First-principles data

According to ωB97M-V//r2SCAN+rVV10, tris(methylcyclopentadienyl)yttrium adsorbed on a full inhibitor layer of (dimethylamino)trimethylsilane (bound by SiMe3(NMe2) + H* → SiC3H9* + C2H7N; 2.5 per nm²) on amorphous HfO2 surface with an OH density of 6.7 nm⁻² (1.19 nm² cell) (remark: not checked against measurements; one patch of a glass that a learned potential made) has a molecular adsorption energy (negative if bound) of -1.08 eV.
According to r2SCAN+rVV10, the reaction RuCpEt(CO)2 → Ru(C5H5)(CO)2* + Et* (RuCpEt(CO)2 = dicarbonyl(cyclopentadienyl)(ethyl)ruthenium) at a full inhibitor layer of bis(dimethylamino)dimethylsilane (bound by SiMe2(NMe2)2 → SiC4H12N* + C2H6N*; 1.1 per nm²) on clean (100) surface of TiN (1.78 nm² cell) (remark: its electronic state is in doubt; other bonds change too; the inhibitors move aside, over an unknown barrier) has a reacting Ru-C distance at the transition state of 3.00 Å and a reacting C-Ti distance at the transition state of 2.77 Å.